According to r²SCAN ΔSCF on r²SCAN+rVV10 geometries, a C atom (in C4H11O2Si; bonded to 3 H and C) of the adsorbed product of the step O-Si(nPr)(OMe)2* + H2O → O-Si(nPr)(OH)(OMe)* + MeOH (earlier: Si(nPr)(OMe)3 binds at O-H and loses OMe as MeOH) on a-SiO2 with OH coverage of 4.1 nm⁻² (areal coverage of 0.69 per square nanometer) (remark: not checked against measurements; one small patch, and a learned potential made the glass; the surface is metastable, as it has a lower form; the product may have lower forms) has a core-level C 1s binding-energy shift (relative to C bonded to 3 H and C in gaseous Si(nPr)(OMe)3) of -0.64 eV, an initial-state part of the C 1s shift (relative to C bonded to 3 H and C in gaseous Si(nPr)(OMe)3) of 0.06 eV and a final-state (screening) part of the C 1s shift (relative to C bonded to 3 H and C in gaseous Si(nPr)(OMe)3) of -0.70 eV.